Simulation summary

## clean α-Al₂O₃(0001) surface, surface Al atom (bonded to 3 O, and to N of the adsorbate; 0.3 Å above the adsorbate-free surface's top heavy atom; one of 3 alike) beside intact adsorbed W(NtBu)2(NMe2)2, coverage 0.73 per nm²
PBEsol ΔSCF on r2SCAN+rVV10 geometries results
remark: its lab check passed, but had no case like this
core-level Al 2p3/2 binding-energy shift (relative to the substrate's own line): -0.41 eV

## the gas-phase dissociative ionization e⁻ + InHMeCl → InMeCl⁺ + H + 2 e⁻
CCSD(T)//ωB97X-D3(BJ) results
remark: not checked against measurements
thermochemical threshold energy at 0 K: 9.86 eV

## reaction Rh(CH2CHCHCH2)(Cp)* + O* → Rh(CH2CHCCH2)(Cp)* + OH* on Rh(111)
harmonic transition-state theory on optB88-vdW//rev-vdW-DF2 results
remark: the same calculation in rev-vdW-DF2 missed its lab check on barriers
log10 of the forward rate constant in s⁻¹ (200 °C, per site at unit coverages): -2.7
log10 of the forward rate constant in s⁻¹ (300 °C, per site at unit coverages): -0.1
log10 of the forward rate constant in s⁻¹ (400 °C, per site at unit coverages): 1.8
log10 of the backward rate constant in s⁻¹ (300 °C, per site at unit coverages): -3.4

## the gas-phase dissociation CCl2I⁻ → CCl2 + I⁻
ωB97M-V//ωB97X-D3(BJ) results
remark: not checked against measurements
dissociation energy at 0 K: 0.73 eV

## cluster of 2 Rh atoms on α-cristobalite SiO₂(101) with 4.9 surface F per nm², lowest form found, unreacted with the surface
r2SCAN+rVV10 results
remark: this method missed its lab check; an atom lies within the surface; rests on an intact structure that is metastable against reacting with the surface; the flat form isn't level
binding energy per atom against isolated adatoms (positive if bound): 0.65 eV
energy to detach one atom as an isolated adatom: 1.30 eV

## C [Fd-3m], vacancy of C next to interstitial H, charge -2, spin 1/2, about Cs symmetry, nucleus: C with 4 C at 1.48 to 1.55 Å, 1.48 Å from the atom with the most spin, mean of 2 alike, the higher in isotropic coupling's size of 2 such
PBEsol on HSE06 geometries results
isotropic ¹³C hyperfine coupling a: -11.0 MHz
axial ¹³C hyperfine coupling b (A∥ = a + 2b): 0.85 MHz
net spin on the atom (in its Voronoi cell): 0.000 electrons

## the aqueous conversion of [Zn(C8H4O4)(H2O)5] (octahedral, singlet, ligand bound by 1 carboxyl O) to [Zn(C8H4O4)(H2O)3] (trigonal bipyramidal, singlet, ligand bound by 2 carboxyl O), balanced by liquid water; ligand, in any protonation state: phthalate
LC-ωPBE-D3(BJ)/SMD//B3LYP-D4 with no outer waters results
remark: not checked against measurements
standard Gibbs energy change at 25 °C: -11.3 kJ/mol

## the reaction CoH(PF3)4(g) + AlH3(N(CH3)3)(g) → CoAl(s) + N(CH3)3(g) + 4 PF3(g) + 2 H2(g)
optB88-vdW//rev-vdW-DF2 results
remark: this method missed its lab check, putting depositions too far uphill
electronic reaction energy: 1.04 eV
reaction free energy with each gas at 1 bar (200 °C): -2.73 eV
reaction free energy with each gas at 1 bar (300 °C): -3.44 eV
reaction free energy with each gas at 1 bar (400 °C): -4.14 eV

## TiO₂ in the amorphous state, reaction Ti-O + HF → Ti-F + H-O of one molecule with one Ti-O bond, at one 1.79 Å bond picked for a low product, with the attacked Ti bonded to 5 O, and the leaving O to 2 Ti at an angle of 138° to the bond
r2SCAN+rVV10 results
remark: a learned potential made the glass; other bonds change too; the attacked bond doesn't fully break
zero-point correction to the transition-state energy (relative to the free gas and the empty glass): -0.01 eV
zero-point correction to the reaction energy (from the free gas and the empty glass): 0.11 eV

## GaN, Wᵢ center, net spin 1 μB at charge +1 and 0 μB at charge 0
r2SCAN meta-GGA results
remark: the same atoms are lower as another defect; such values missed their lab check
relaxation energy (charge +1, from the geometry of charge 0): 0.52 eV
Huang Rhys factor (charge +1, from the geometry of charge 0): 18
effective phonon energy (charge +1, along the +1/0 configuration coordinate): 23 meV
relaxation energy (charge 0, from the geometry of charge +1): 0.53 eV
Huang Rhys factor (charge 0, from the geometry of charge +1): 18
effective phonon energy (charge 0, along the +1/0 configuration coordinate): 23 meV

## C at the Σ11 (113) symmetric tilt grain boundary about [11̄0] in bcc Mo, one solute atom per 0.99 nm²
r2SCAN meta-GGA results
remark: not checked against measurements
free-surface segregation energy from an interstitial site in bulk Mo (negative if bound) (solute left where the cleavage finds it): -2.20 eV

## amorphous SiBCN network in which 8% of the atoms are hydrogen (simulation cell Si₂₈B₂₄N₅₄C₈H₁₀), reaction Si-N + NH3 → Si-NH2 + H-N of one molecule with one Si-N bond, at one 1.67 Å bond picked as typical, with the attacked Si bonded to 3 N and 1 C, and the leaving N to 3 Si at angles of 124° and 140° to the bond, with the molecule beside it, before it reacts
r2SCAN+rVV10 results
remark: the glass is a bond-switching model
distance from the attacked Si to the leaving N: 1.68 Å
distance from the attacked Si to the molecule's N: 1.80 Å
distance from the molecule's N to the transferred H: 1.05 Å
distance from the leaving N to the transferred H: 2.97 Å

## oxygen vacancy near the a-HfO₂/a-InGa₃Zn₂O₈ interface, 2.5 Å into the amorphous InGa3Zn2O8 from interface 1, total charge +2, reaction: H in the O vacancy + H on a nearby anion → the vacancy + H2
HISS + transition-state theory with a kT/h prefactor results
remark: one path at one site in one model; not checked against measurements
log10 of the zero-point-corrected forward rate per second (at 125 °C): 5.6
log10 of the zero-point-corrected forward rate per second (at 400 °C): 8.8
log10 of the zero-point-corrected reverse rate per second (at 125 °C): 10.7
log10 of the zero-point-corrected reverse rate per second (at 400 °C): 11.8

## gaseous ReOF5⁻, doublet, anion of: pentafluorooxorhenium
ωB97X-D3(BJ) results
lowest Hirshfeld spin population on one F atom: 0.00
highest Hirshfeld spin population on one F atom: 0.07

## isolated neutral Be–Sb atom pair, lowest electronic state found, the interaction energy over the bare nuclei's repulsion
scalar-relativistic r2SCAN results
remark: not checked against measurements
screening function (0.4 Å apart): 0.113
screening function (0.45 Å apart): 0.0949
screening function (0.5 Å apart): 0.0803
screening function (0.6 Å apart): 0.0572
screening function (0.7 Å apart): 0.0402
screening function (0.8 Å apart): 0.0284

## amorphous-phase Ru₅₄Ta₃₆N₁₀, melt-quenched, atoms at rest
PBEsol + Kubo-Greenwood results
remark: the same calculation in r2SCAN missed its lab check on glasses; a learned potential made the glass
residual resistivity: 151 μΩ cm